Calculated properties

- thermal ALD of Cu on Cu(111) from Cu(acac)2, then AlH3(N(CH3)3), doses: 10 Pa for 2 s then 100 Pa for 10 s, with 5 s purges, acac: acetylacetonate: a mean-field microkinetic model on optB88-vdW//rev-vdW-DF2 (worse than guessing on published processes) (remark: this model missed its lab check; the precursor already loosens a ligand as it lands; the model has no sink for the precursor's carbon, so any that stays limits growth; the cycles deposit an excess of the co-reactant's metal, off the film's composition, with solid CuAl favoured; the co-reactant alone keeps depositing its own metal) net growth per cycle (GPC) of Cu at 100 °C 4.2 atoms/nm², net growth per cycle (GPC) of Cu at 200 °C 4.2 atoms/nm², net growth per cycle (GPC) of Cu at 300 °C 6.6 atoms/nm², net growth per cycle (GPC) of Cu at 400 °C 7.2 atoms/nm²